{"formula": "hexagonal Co2As (dicobalt arsenide)", "sg": "P-62m", "xc": "r²SCAN", "ħω_p [eV]": 1.42, "root mean square (RMS) electron velocity on the Fermi surface [×10⁵ m/s]": 1.87, "ρ0 × λ [×10⁻¹⁶ Ω m²]": 51.3, "smallest principal plasma frequency [eV]": 1.18, "maximum plasma frequency [eV]": 1.81, "resistivity–mean free path product along the best axis [×10⁻¹⁶ Ω m²]": 29.6}
{"formula": "monoclinic NiRhSc3", "sg": "P2_1/m", "xc": "r²SCAN", "ħω_p [eV]": 2.47, "root mean square (RMS) electron velocity on the Fermi surface [×10⁵ m/s]": 2.68, "ρ0 × λ [×10⁻¹⁶ Ω m²]": 23.0, "smallest principal plasma frequency [eV]": 1.75, "maximum plasma frequency [eV]": 3.23, "resistivity–mean free path product along the best axis [×10⁻¹⁶ Ω m²]": 14.0}
{"formula": "Ba2Ag3GaGe4", "sg": "P-4m2", "xc": "r²SCAN", "ħω_p [eV]": 4.11, "root mean square (RMS) electron velocity on the Fermi surface [×10⁵ m/s]": 6.19, "ρ0 × λ [×10⁻¹⁶ Ω m²]": 19.3, "smallest principal plasma frequency [eV]": 2.44, "maximum plasma frequency [eV]": 4.73, "resistivity–mean free path product along the best axis [×10⁻¹⁶ Ω m²]": 15.1}
{"formula": "monoclinic Ag7Sb4Sr3", "sg": "C2/m", "xc": "r²SCAN", "ħω_p [eV]": 2.06, "root mean square (RMS) electron velocity on the Fermi surface [×10⁵ m/s]": 5.62, "ρ0 × λ [×10⁻¹⁶ Ω m²]": 68.0, "smallest principal plasma frequency [eV]": 1.14, "maximum plasma frequency [eV]": 3.06, "resistivity–mean free path product along the best axis [×10⁻¹⁶ Ω m²]": 33.1}
{"formula": "trigonal LaRhTe", "sg": "P3m1", "xc": "r²SCAN", "ħω_p [eV]": 2.03, "root mean square (RMS) electron velocity on the Fermi surface [×10⁵ m/s]": 3.65, "ρ0 × λ [×10⁻¹⁶ Ω m²]": 51.7, "smallest principal plasma frequency [eV]": 1.79, "maximum plasma frequency [eV]": 2.14, "resistivity–mean free path product along the best axis [×10⁻¹⁶ Ω m²]": 45.1}
{"formula": "SnTa3Se6", "sg": "P63/mcm", "xc": "r²SCAN", "ħω_p [eV]": 2.16, "root mean square (RMS) electron velocity on the Fermi surface [×10⁵ m/s]": 3.77, "ρ0 × λ [×10⁻¹⁶ Ω m²]": 40.1, "smallest principal plasma frequency [eV]": 0.72, "maximum plasma frequency [eV]": 2.60, "resistivity–mean free path product along the best axis [×10⁻¹⁶ Ω m²]": 27.8}
{"formula": "Ca2AuSi", "sg": "P21/m", "xc": "r²SCAN", "ħω_p [eV]": 2.62, "root mean square (RMS) electron velocity on the Fermi surface [×10⁵ m/s]": 3.65, "ρ0 × λ [×10⁻¹⁶ Ω m²]": 28.4, "smallest principal plasma frequency [eV]": 1.66, "maximum plasma frequency [eV]": 3.56, "resistivity–mean free path product along the best axis [×10⁻¹⁶ Ω m²]": 16.6}
{"formula": "ZrPt2In7", "sg": "I4/mmm", "xc": "r²SCAN", "ħω_p [eV]": 5.04, "root mean square (RMS) electron velocity on the Fermi surface [×10⁵ m/s]": 8.67, "ρ0 × λ [×10⁻¹⁶ Ω m²]": 18.2, "smallest principal plasma frequency [eV]": 3.32, "maximum plasma frequency [eV]": 5.71, "resistivity–mean free path product along the best axis [×10⁻¹⁶ Ω m²]": 14.5}